DFT results

crystal  case  functional  remark  formation energy spread (1σ) over sites at charge 0 [eV]
an O vacancy in amorphous In-Sn oxide (In:Sn = 9:1)  Fermi level at the conduction band minimum, against ½O2  HSE06 (relaxed in HSE06)  a learned potential made the glass; not checked against measurements; some of its traps are shallow in r2SCAN, and may ionise in a larger cell; at some sites another trap is over 1 eV lower  0.54